1. Al$_2$BaPo$_4$ (I422, No. 97): HSE06 calculated band gap 1.60 eV
2. PdRb$_2$Se$_2$ (Immm, No. 71): LDA calculated band gap 0.73 eV
3. (100) FeSc$_3$C$_4$ surface (Immm, No. 71), 5.0 Å thick: r²SCAN calculated band gap 0.00 eV [measured: bulk FeSc3C4 (Immm): band gap 0 eV (a metal, no gap)]
4. (100) SnTi$_5$ surface (Cmmm, No. 65), 4.0 Å thick: r²SCAN calculated band gap 0.00 eV
5. CdZnBa$_4$As$_2$Sb$_2$ (Cm, No. 8): r²SCAN calculated band gap 0.49 eV
6. AuInSb (P3m1), (11-20) surface, 6.1 Å film: HSE06 calculated band gap 0.00 eV
7. (11$\bar{2}$0) SrGeTeO$_6$ surface (P312, No. 149), 10.2 Å thick: TASK calculated band gap 3.20 eV
8. CuHgCo2S4 (P2/m): HSE06 calculated band gap 0.00 eV
9. Mo3S5Te (Cm), sheet, 1 layer: HSE06+D3 calculated band gap 2.15 eV
10. (100) Ag$_2$Pd$_5$La surface (I4/mmm, No. 139), 10.4 Å thick: HSE06 calculated band gap 0.00 eV
11. AgSb$_2$Te$_4$ (R$\bar{3}$m, No. 166): HSE06+D3(BJ) calculated band gap 0.00 eV
12. (10$\bar{1}$0) Mo$_4$W$_2$Nb$_3$ surface (P$\bar{3}$m1, No. 164), 15.5 Å thick: HISS calculated band gap 0.00 eV